First-principles data

bare α-Al2O3(0001), surface Al atom (bonded to 3 O, and to As of the adsorbate; 0.2 Å above the adsorbate-free surface's top heavy atom) beside intact adsorbed AsH3, coverage 0.73 per nm²; HSE06 ΔSCF on r2SCAN+rVV10 geometries (remark: its lab check passed, but had no case like this; its calibration, in a metal, may not carry over); binding energy Eb of the aluminum 2p3/2 level with respect to the vacuum level of the surface without adsorbates (calibrated to one measured line) 78.44 eV